First-principles data

Within r2SCAN on r2SCAN+rVV10 geometries, a Cl atom (bonded to Si of the surface; one of 2 alike) of reacted WCl5 (split into Cl2W (on Co and Si), 2 × Cl (on Si) and Cl (on Co and Si)) on bare CoSi2(111), ending in a Si-Co-Si trilayer (coverage 0.91 per nm²) (remark: other products may be lower) is found to have a net Bader charge of the chlorine atom in the ground state of -0.72 e, a net Bader charge of the core-ionized chlorine atom, core-hole charge included of -0.06 e and an adsorbate's uptake of Bader electrons in response to core ionisation (overstates the charge transfer) of 0.47.
Within r2SCAN on r2SCAN+rVV10 geometries, a Cl atom (in Cl2HHfO; bonded to Hf, and to Hf of the surface) of the adsorbed product of the step O-HfCl3* + H2O → O-HfCl2(OH)* + HCl (earlier: HfCl4 binds at O-H and loses Cl as HCl) on hydroxylated m-HfO2(-111) with terminal and bridging OH coverages of 2.3 and 2.3 nm⁻² (coverage 0.76 per nm²) (remark: the product may have lower forms) is found to have a net Bader charge of the chlorine atom in the ground state of -0.71 e, a net Bader charge of the core-ionized chlorine atom, core-hole charge included of 0.03 e and an adsorbate's uptake of Bader electrons in response to core ionisation (overstates the charge transfer) of 0.22.